* Ti3Rh4Zn in R-3m: r²SCAN ε2 at 3 eV excluding the intraband (Drude) term 24, ε2 at 5 eV excluding the intraband (Drude) term 11
* BiSbAs in Cm: r²SCAN+rVV10 ε2 at 3 eV excluding the intraband (Drude) term 17, ε2 at 5 eV excluding the intraband (Drude) term 4.5
* tetragonal Ru4NiY5 in P4/mmm, #123: r²SCAN ε2 at 0.5 eV excluding the intraband (Drude) term 52, ε2 at 0.75 eV excluding the intraband (Drude) term 29, ε2 at 1 eV excluding the intraband (Drude) term 20, ε2 at 1.25 eV excluding the intraband (Drude) term 17, ε2 at 1.5 eV excluding the intraband (Drude) term 14, ε2 at 2 eV excluding the intraband (Drude) term 11
* monoclinic Cu2PdLa2 in C2/m, #12: r²SCAN ε2 at 0.5 eV excluding the intraband (Drude) term 86, ε2 at 0.75 eV excluding the intraband (Drude) term 55, ε2 at 1 eV excluding the intraband (Drude) term 37, ε2 at 1.25 eV excluding the intraband (Drude) term 31, ε2 at 1.5 eV excluding the intraband (Drude) term 24, ε2 at 2 eV excluding the intraband (Drude) term 11
* orthorhombic In5La6Ge in Cmmm, #65: r²SCAN ε2 at 3 eV excluding the intraband (Drude) term 11, ε2 at 5 eV excluding the intraband (Drude) term 7.7
* orthorhombic Zr3BN in Cmcm, #63: r²SCAN ε2 at 0.5 eV excluding the intraband (Drude) term 62, ε2 at 0.75 eV excluding the intraband (Drude) term 41, ε2 at 1 eV excluding the intraband (Drude) term 27, ε2 at 1.25 eV excluding the intraband (Drude) term 24, ε2 at 1.5 eV excluding the intraband (Drude) term 18, ε2 at 2 eV excluding the intraband (Drude) term 16
* tetragonal Ag5ScLa4 in P4/mmm, #123: r²SCAN ε2 at 3 eV excluding the intraband (Drude) term 7.2, ε2 at 5 eV excluding the intraband (Drude) term 4.8
* monoclinic AlTi3N in C2/m, #12: r²SCAN ε2 at 3 eV excluding the intraband (Drude) term 14, ε2 at 5 eV excluding the intraband (Drude) term 7.9
* orthorhombic AlZr6C4 in Cmcm, #63: r²SCAN ε2 at 0.5 eV excluding the intraband (Drude) term 33, ε2 at 0.75 eV excluding the intraband (Drude) term 27, ε2 at 1 eV excluding the intraband (Drude) term 23, ε2 at 1.25 eV excluding the intraband (Drude) term 20, ε2 at 1.5 eV excluding the intraband (Drude) term 16, ε2 at 2 eV excluding the intraband (Drude) term 14
* Sc4Mg3In in R-3m: r²SCAN ε2 at 3 eV excluding the intraband (Drude) term 7.9, ε2 at 5 eV excluding the intraband (Drude) term 8.3
* orthorhombic InCu5 in Cmmm, #65: r²SCAN ε2 at 0.5 eV excluding the intraband (Drude) term 40, ε2 at 0.75 eV excluding the intraband (Drude) term 12, ε2 at 1 eV excluding the intraband (Drude) term 4.9, ε2 at 1.25 eV excluding the intraband (Drude) term 2.6, ε2 at 1.5 eV excluding the intraband (Drude) term 1.6, ε2 at 2 eV excluding the intraband (Drude) term 2.3
* Ca3AgGa3Ge2 in P-62m: r²SCAN ε2 at 3 eV excluding the intraband (Drude) term 13, ε2 at 5 eV excluding the intraband (Drude) term 5.6
* RuAgSn4 in I4/mcm: r²SCAN ε2 at 0.5 eV excluding the intraband (Drude) term 28, ε2 at 0.75 eV excluding the intraband (Drude) term 27, ε2 at 1 eV excluding the intraband (Drude) term 32, ε2 at 1.25 eV excluding the intraband (Drude) term 28, ε2 at 1.5 eV excluding the intraband (Drude) term 24, ε2 at 2 eV excluding the intraband (Drude) term 27
* orthorhombic In4Rh2YCa in Amm2, #38: r²SCAN ε2 at 0.5 eV excluding the intraband (Drude) term 49, ε2 at 0.75 eV excluding the intraband (Drude) term 42, ε2 at 1 eV excluding the intraband (Drude) term 27, ε2 at 1.25 eV excluding the intraband (Drude) term 26, ε2 at 1.5 eV excluding the intraband (Drude) term 18, ε2 at 2 eV excluding the intraband (Drude) term 14
* BaSc2S3 in P-3m1: r²SCAN ε2 at 0.5 eV excluding the intraband (Drude) term 44, ε2 at 0.75 eV excluding the intraband (Drude) term 11, ε2 at 1 eV excluding the intraband (Drude) term 4.7, ε2 at 1.25 eV excluding the intraband (Drude) term 3.1, ε2 at 1.5 eV excluding the intraband (Drude) term 1.9, ε2 at 2 eV excluding the intraband (Drude) term 1.4
* Mg4PdGa in C2/c: r²SCAN ε2 at 3 eV excluding the intraband (Drude) term 7.7, ε2 at 5 eV excluding the intraband (Drude) term 2.4
* hexagonal InV4GeC2 in P-6m2, #187: r²SCAN ε2 at 3 eV excluding the intraband (Drude) term 17, ε2 at 5 eV excluding the intraband (Drude) term 14
* orthorhombic ZnRu2Y2 in Immm, #71: r²SCAN ε2 at 0.5 eV excluding the intraband (Drude) term 33, ε2 at 0.75 eV excluding the intraband (Drude) term 29, ε2 at 1 eV excluding the intraband (Drude) term 31, ε2 at 1.25 eV excluding the intraband (Drude) term 30, ε2 at 1.5 eV excluding the intraband (Drude) term 26, ε2 at 2 eV excluding the intraband (Drude) term 16
* orthorhombic Al2Au3Sr3 in Cmcm, #63: r²SCAN ε2 at 0.5 eV excluding the intraband (Drude) term 70, ε2 at 0.75 eV excluding the intraband (Drude) term 41, ε2 at 1 eV excluding the intraband (Drude) term 37, ε2 at 1.25 eV excluding the intraband (Drude) term 28, ε2 at 1.5 eV excluding the intraband (Drude) term 25, ε2 at 2 eV excluding the intraband (Drude) term 14
* GeP in P-3m1: r²SCAN+rVV10 ε2 at 0.5 eV excluding the intraband (Drude) term 0.00, ε2 at 0.75 eV excluding the intraband (Drude) term 0.02, ε2 at 1 eV excluding the intraband (Drude) term 0.05, ε2 at 1.25 eV excluding the intraband (Drude) term 0.20, ε2 at 1.5 eV excluding the intraband (Drude) term 0.37, ε2 at 2 eV excluding the intraband (Drude) term 4.9
* orthorhombic Pt3La2Si5 in Ibam, #72: r²SCAN ε2 at 0.5 eV excluding the intraband (Drude) term 62, ε2 at 0.75 eV excluding the intraband (Drude) term 38, ε2 at 1 eV excluding the intraband (Drude) term 33, ε2 at 1.25 eV excluding the intraband (Drude) term 25, ε2 at 1.5 eV excluding the intraband (Drude) term 20, ε2 at 2 eV excluding the intraband (Drude) term 17
* Mg2In2Ga15 in R-3m: r²SCAN ε2 at 0.5 eV excluding the intraband (Drude) term 221, ε2 at 0.75 eV excluding the intraband (Drude) term 123, ε2 at 1 eV excluding the intraband (Drude) term 90, ε2 at 1.25 eV excluding the intraband (Drude) term 75, ε2 at 1.5 eV excluding the intraband (Drude) term 55, ε2 at 2 eV excluding the intraband (Drude) term 30
* Ba2ZnInN in P21/m: r²SCAN+rVV10 ε2 at 3 eV excluding the intraband (Drude) term 6.2, ε2 at 5 eV excluding the intraband (Drude) term 4.8
* orthorhombic Mn2VB4 in Immm, #71: r²SCAN ε2 at 0.5 eV excluding the intraband (Drude) term 43, ε2 at 0.75 eV excluding the intraband (Drude) term 34, ε2 at 1 eV excluding the intraband (Drude) term 32, ε2 at 1.25 eV excluding the intraband (Drude) term 30, ε2 at 1.5 eV excluding the intraband (Drude) term 27, ε2 at 2 eV excluding the intraband (Drude) term 22
* monoclinic Y6P3SeS2 in C2/m, #12: r²SCAN ε2 at 3 eV excluding the intraband (Drude) term 4.9, ε2 at 5 eV excluding the intraband (Drude) term 7.3
* monoclinic PtY6Se2S3 in C2/m, #12: r²SCAN ε2 at 0.5 eV excluding the intraband (Drude) term 55, ε2 at 0.75 eV excluding the intraband (Drude) term 34, ε2 at 1 eV excluding the intraband (Drude) term 28, ε2 at 1.25 eV excluding the intraband (Drude) term 18, ε2 at 1.5 eV excluding the intraband (Drude) term 13, ε2 at 2 eV excluding the intraband (Drude) term 6.2
* CaRh4Si3 in P4/mmm: r²SCAN ε2 at 3 eV excluding the intraband (Drude) term 11, ε2 at 5 eV excluding the intraband (Drude) term 7.0
* LaMg8 in I4/mmm: r²SCAN ε2 at 0.5 eV excluding the intraband (Drude) term 66, ε2 at 0.75 eV excluding the intraband (Drude) term 103, ε2 at 1 eV excluding the intraband (Drude) term 66, ε2 at 1.25 eV excluding the intraband (Drude) term 47, ε2 at 1.5 eV excluding the intraband (Drude) term 38, ε2 at 2 eV excluding the intraband (Drude) term 21
* monoclinic SnZnAg3 in P2_1/m, #11: r²SCAN ε2 at 3 eV excluding the intraband (Drude) term 8.7, ε2 at 5 eV excluding the intraband (Drude) term 3.8
* cubic GaRuFe2 in F-43m, #216: r²SCAN ε2 at 0.5 eV excluding the intraband (Drude) term 36, ε2 at 0.75 eV excluding the intraband (Drude) term 25, ε2 at 1 eV excluding the intraband (Drude) term 22, ε2 at 1.25 eV excluding the intraband (Drude) term 22, ε2 at 1.5 eV excluding the intraband (Drude) term 16, ε2 at 2 eV excluding the intraband (Drude) term 34
* tetragonal AuCo4Ti5 in P4/mmm, #123: r²SCAN ε2 at 0.5 eV excluding the intraband (Drude) term 73, ε2 at 0.75 eV excluding the intraband (Drude) term 39, ε2 at 1 eV excluding the intraband (Drude) term 22, ε2 at 1.25 eV excluding the intraband (Drude) term 15, ε2 at 1.5 eV excluding the intraband (Drude) term 18, ε2 at 2 eV excluding the intraband (Drude) term 16
* rhombohedral AlNi8Sc3 in R3m, #160: r²SCAN ε2 at 0.5 eV excluding the intraband (Drude) term 100, ε2 at 0.75 eV excluding the intraband (Drude) term 47, ε2 at 1 eV excluding the intraband (Drude) term 41, ε2 at 1.25 eV excluding the intraband (Drude) term 43, ε2 at 1.5 eV excluding the intraband (Drude) term 36, ε2 at 2 eV excluding the intraband (Drude) term 18